{"compound": "ScHf4N5 (scandium hafnium nitride)", "space_group": "I4/m", "system": "wavelength: 633, thickness: 10", "method": "r2SCAN", "redness a*": -3, "yellowness b*": 11, "chroma C*": 11, "share of sunlight that a flat surface absorbs [%]": 12, "share of daylight that a film 10 nm thick passes [%]": 72, "width of the hyperbolic range of photon energy [eV]": 0.00}